Computed values

CoPd2Al3 (P4/mmm, No. 123), Au_Co, 1 of 4 replaced; r2SCAN meta-GGA; density of states within about 0.4 eV of the Fermi level 0.314 states/eV per atom; spin polarisation near the Fermi level -13.83 %; largest spin moment on one atom 1.348 μB
Y8IrZn2 (P-1), neutral Zn vacancy, 33-atom cell; BEEF-vdW; density of states within about 0.4 eV of the Fermi level 0.983 states/eV per atom